First-principles data

Crystal & Symmetry & Method & Result \\
\hline
Zr4Co2In3Ga2 & P2/m & r2SCAN & magnetic moment 0.00 μB/atom \\
ZnIn2TeSe3 & P1 & r²SCAN+rVV10 & shear modulus μ 18.9 GPa; Young's modulus E 48.4 GPa; negative ratio of transverse to axial strain 0.28; ρ 5.49 g/cc; bulk modulus B 36.0 GPa; universal anisotropy index (5G_V/GR + KV/KR − 6) 1.3 \\